First-principles data

PET-OMAD-S+D3(BJ) (machine-learned potential) run on Bi4Te3S3 in Cm finished: ΔE_f = -0.31 eV atom⁻¹
r2SCAN run on ReCs2F6 in P-3m1, -1.5% biaxial strain in the (0001) plane finished: net magnetization = 0.33 Bohr magnetons per atom
HSE06 run on Bi2SO5 in P1, at 7.5 GPa finished: lattice parameter along the a axis = 4.041 Å, unit-cell parameter b = 4.041 Å, lattice parameter c = 6.799 Å, volumetric mass density = 8.501 g/cm^3, mean NN distance = 1.852 Å, shortest S–neighbor distance in the first coordination shell = 1.500 Å
PBEsol run on HgIrSe4 in P2/m finished: lowest optical phonon frequency at Γ (imaginary shown as negative) = 49.34 1/cm
TASK run on C6H9N5Pd in P-1, at 4 GPa (remark: doubtful) finished: hole effective mass (harmonic mean over directions) = 2.406 m₀
PET-OMAD-S (machine-learned potential) run on Ag3Li4 in I4/mmm finished: mean atomic volume = 15.4 Å^3/atom
rMS-RPBEl run on GaCoGe in P4/nmm, +1.2% biaxial strain in the (001) plane finished: mean density of states in a window of roughly ±0.2 eV centred on E_F = 0.323 states/eV per atom, spin polarization near the Fermi level = 17.81 %, maximum atom-resolved spin moment = 0.645 μB
PET-OMat-S (machine-learned potential) run on GaZnCoIr in F-43m (remark: without LO-TO splitting) finished: top zone-centre optical mode = 218 1/cm
PET-OMat-S (machine-learned potential) run on MgRhSi2 in P21/m (remark: without LO-TO splitting) finished: top zone-centre optical mode = 463 1/cm
EAM (force field) run on Fe3CoPdCu in P3m1 finished: c44 = 51.02 GPa, Poisson's ratio (Voigt–Reuss–Hill average) = 0.348, aggregate compressional wave velocity V_P = 5.178 km/s, speed of sound (shear waves, polycrystal) = 2.498 km/s, Debye temperature from elastic constants = 363.2 K
HSE06 run on Mg2SbAs3 in Cmc2_1, at 1.5 GPa finished: lattice parameter along the a axis = 12.76 Å, unit-cell parameter b = 7.305 Å, lattice parameter c = 6.887 Å, volumetric mass density = 4.089 g/cm^3, mean NN distance = 2.556 Å, shortest Sb–neighbor distance in the first coordination shell = 2.525 Å
AM05 run on Zr2MoN in Immm finished: mean density of states in a window of roughly ±0.2 eV centred on E_F = 0.731 states/eV per atom, mean Fermi speed = 2.990 10⁵ m/s